Simulation summary

crystal  symmetry  system  theory  remark  result
hexagonal K2Ga3Se4  #187  -  HSE06  -  computed minimum direct band gap 1.93 eV
cubic cesium magnesium fluoride  #221  -  HSE06  -  volume 14.9 Å3/atom
ThBi2  P4/nmm  -  r²SCAN  -  minimum over directions of the r2SCAN phonon-limited resistivity ρ at 300 K 15.96 μΩ cm; ratio of the largest to the smallest principal resistivity calculated with r2SCAN 2.44; Ziman resistivity ρ_e-ph at T = 77 K (r²SCAN) 4.28 μΩ cm; r2SCAN phonon-limited TCR at 300 K 0.342 % per K; r2SCAN Drude scattering time τ at 300 K 11.8 fs; plasma energy ħω_p (r2SCAN) 4.57 eV
LiBe2Zn2P3  R-3m  -  r²SCAN  -  computed minimum direct band gap 1.87 eV
PtRhSI5  P-1  -  r2SCAN+rVV10  -  volumetric mass density 6.61 g/cm³; energy relative to competing phases 32 meV/atom; cohesive energy 3.07 eV atom⁻¹
triclinic silver tricyanomethanide  #2  -  HSE06  -  computed band-gap energy 3.89 eV
cubic PtGeSe  #198  -  r2SCAN+rVV10  -  effective mass of electrons 0.67 m₀
hexagonal K2NiP  #187  -  r2SCAN+rVV10  -  volumetric mass density 2.52 g/cm³; energy relative to competing phases 60 meV/atom; cohesive energy 2.91 eV atom⁻¹; N(E_F) 0.32 per eV per atom
cubic RaSbO3  #225  -  r2SCAN+rVV10  without LO-TO splitting  ω_max(Γ) 594 cm⁻¹
trigonal AgHgScI6  #149  -  r2SCAN+rVV10  -  effective mass of electrons 0.86 m₀
orthorhombic K2TlBi2  #62  temperature: 300  Boltzmann equation in r2SCAN+rVV10  -  average lattice thermal conductivity at 300 K from the Boltzmann transport equation with r2SCAN 0.24 W/mK; minimum over directions of the lattice thermal conductivity κ_l at 300 K from r2SCAN Boltzmann transport 0.21 W/mK; κ_L,max/κ_L,min at 300 K (r2SCAN, BTE) 1.37; r2SCAN+vdW average phonon linewidth-to-frequency ratio at 300 K 5.0 %; relative coherence contribution to the lattice thermal conductivity at 300 K (dispersion-corrected r2SCAN) 30 %
KLi(N3)2  I222  -  r²SCAN  -  computed band-gap energy 4.64 eV
rhombohedral Li2Pd2Sb  #166  wavelength: 633, thickness: 10  PBE  -  C* (CIE L*C*h) 20; solar absorptance of a flat surface 36 %; luminous transmittance T_lum at a film thickness of 10 nm 49 %; spectral bandwidth of optical hyperbolicity 0.00 eV
cubic Mg3CAs  #221  -  PBE  -  computed band-gap energy 0.00 eV
Ti2InC MAX phase  -  -  r²SCAN  -  volume 15.1 Å3/atom
orthorhombic RbAuO2  #63  -  HSE06  -  magnetization M 0.00 μB/atom